| compound | space group | case | functional | surface energy γ [J/m^2] |
|---|---|---|---|---|
| Ti3NbMn6Al2 | P3m1 | (10-11) surface | DFT-r2SCAN | 2.18 |
| Co2Pd14S7 (131) | Fmm2 | - | DFT-PBEsol | 1.23 |